Simulation summary

| Crystal | Symmetry | Method | Result |
|---|---|---|---|
| Ag₂CdSiTe₄ | I-42m | r2SCAN+rVV10, harmonic | frequency of the lowest-lying optic mode at the Brillouin-zone centre (r²SCAN, imaginary taken as negative) 25 cm-1; frequency of the top phonon branch at Γ at the r2SCAN level, ignoring LO-TO splitting 352 cm-1; lowest wavenumber of the cell-doubling phonons calculated with r2SCAN (negative if imaginary) 17 cm-1; frequency of the most unstable phonon mode from r2SCAN (negative, or 0 if all modes are stable) 0 cm-1; maximum phonon wavenumber at the r2SCAN level 359 cm-1; mean vibrational frequency from the r²SCAN functional 125 cm-1 |
| Al₄Au₄Ba | I4/m | DFT-r2SCAN | min. optical phonon freq. (Γ point) 22 cm-1; maximum phonon frequency ω_max at the Gamma point (no NAC) 369 cm-1 |
| Bi₂In₂Se₅ | P-3m1 | r2SCAN+rVV10 | magnetic moment 0.00 μB/atom |
| AgCaZn | Pnma | time-dependent r2SCAN | main EELS peak energy (TDDFT) 11.8 eV |